Simulation summary

## Sn3SiGe4 in Pmm2, at 3 GPa
GFN1-xTB (tight binding) results
remark: without LO-TO splitting
highest zone-center phonon: 375 cm-1

## rhombohedral LaIrH₆ in R3̄m, ε_biax = +2.4% in the (112̄0) plane
DFT (r2SCAN) results
remark: without LO-TO splitting
highest zone-center phonon: 2141 cm-1